DFT results

crystal, symmetry, theory, net magnetization [Bohr magnetons per atom]
rutile vanadium(IV) oxide, P4_2/mnm, DFT (PBE), 0.3